With OFR2, we obtain for Ag2HgPbS2Te2 [C2] (+2% uniaxial strain along [010]) an electronic density of states near the Fermi level (within about 0.2 eV) of 0.223 states/eV per atom.

With HSE06, we obtain for AlGaMg6 [No. 123] an electronic density of states near the Fermi level (within about 0.2 eV) of 0.348 states/eV per atom.